DFT results

compound, symmetry, system, theory, largest shift of a host atom [Å]
orthorhombic InGaAlSb3, "Imm2, no. 44", "neutral antimony self-interstitial (Sb_i), 30-atom cell", DFT (PBEsol), 1.602
trigonal ordered AlP0.5As0.5, "P3m1, no. 156", "neutral hydrogen interstitial defect (H_i), 36-atom cell", DFT (PBEsol), 0.269
orthorhombic HfGeO4 (hafnium germanate), "Cmmm, no. 65", "neutral hydrogen interstitial defect (H_i), 24-atom cell", DFT (PBE), 0.236
Na2ZnS2, Ibam, "neutral S vacancy, 30-atom cell", DFT (PBE), 0.454